Computed values

crystal & space group & system & method & remark & low-field Hall coefficient R$_0$ for H ∥ a at T = 295 K [×10⁻¹⁰ m³/C] & weak-field ordinary Hall constant at 295 K for a c-axis field (positive if hole-like) [×10⁻¹⁰ m³/C] & ordinary Hall coefficient R$_0$ in the weak-field limit at 295 K, averaged over directions (negative for electron-like carriers) [×10⁻¹⁰ m³/C] \\
\hline
Li2Sn5 & P4/mbm & r2SCAN structure & HSE06 + Boltzmann transport with a constant mean free path & the same calculation in r2SCAN missed its lab check; a component's sign depends on the scattering that is assumed & 0.143 & -0.215 & 0.024 \\